First-principles data

Within r²SCAN+rVV10 with HSE06 band edges, trigonal ordered Mg0.5Cd0.5Se (P3m1, No. 156) is found to have a p-type doping limit above the VBM of -0.06 eV and an n-type pinning energy below the conduction band minimum of -0.46 eV.
GaAl4P5 (Imm2) was studied in r²SCAN with HSE06 band edges, where its p-type doping limit above the VBM equals -0.15 eV and its n-type pinning energy below the conduction band minimum equals -0.71 eV.
Within r²SCAN with HSE06 band edges, pyrite-type PtAs2 is found to have a p-type doping limit above the VBM of -1.23 eV and an n-type pinning energy below the conduction band minimum of -1.09 eV.
Within r²SCAN+rVV10 with HSE06 band edges, HgZn3Se4 (Pmn21) is found to have a p-type doping limit above the VBM of -0.39 eV and an n-type pinning energy below the conduction band minimum of 0.07 eV.
rhombohedral KDyS2 (R-3m, No. 166) was studied in r²SCAN+rVV10 with HSE06 band edges, where its p-type doping limit above the VBM equals 0.16 eV and its n-type pinning energy below the conduction band minimum equals -0.71 eV.
Within r²SCAN with HSE06 band edges, orthorhombic ordered Cd0.5Zn0.5S (Pmc2_1, No. 26) is found to have a p-type doping limit above the VBM of -0.29 eV and an n-type pinning energy below the conduction band minimum of -0.37 eV.
Lu3B5O12 (Pmna) was studied in r²SCAN with HSE06 band edges, where its p-type doping limit above the VBM equals 1.16 eV and its n-type pinning energy below the conduction band minimum equals 2.04 eV.
Within r²SCAN+rVV10 with HSE06 band edges, monoclinic Nb2SiTe4 (P2_1/c, No. 14) is found to have a p-type doping limit above the VBM of -1.02 eV and an n-type pinning energy below the conduction band minimum of -0.63 eV.
Within r²SCAN with HSE06 band edges, orthorhombic CuNbS3 (Pnma, No. 62) is found to have a p-type doping limit above the VBM of -0.02 eV and an n-type pinning energy below the conduction band minimum of -0.62 eV.
Within r²SCAN with HSE06 band edges, alumotantite (AlTaO4) (remark: only lower bounds) is found to have a p-type doping limit above the VBM of 1.65 eV and an n-type pinning energy below the conduction band minimum of 0.23 eV.
Within r²SCAN+rVV10 with HSE06 band edges, Mg3Se2S (Cc) is found to have a p-type doping limit above the VBM of 0.37 eV and an n-type pinning energy below the conduction band minimum of -0.67 eV.
2H-MoS2 (P63/mmc) was studied in r²SCAN+rVV10 with HSE06 band edges (remark: only lower bounds; The perfect crystal gains by a distortion that a defect or a carrier set off in another calculation, so it is probably unstable at 0 K, and these numbers are for the undistorted form), where its p-type doping limit above the VBM equals -1.32 eV and its n-type pinning energy below the conduction band minimum equals -1.08 eV.